Calculated properties

Within DFT-PBEsol, monoclinic LaMoN₃ [P2₁/m] is found to have an effective mass of electrons of 0.89 m_e.
SrSiVBiO8 [P3] was studied in DFT-r2SCAN, where its effective mass of electrons equals 0.74 m_e.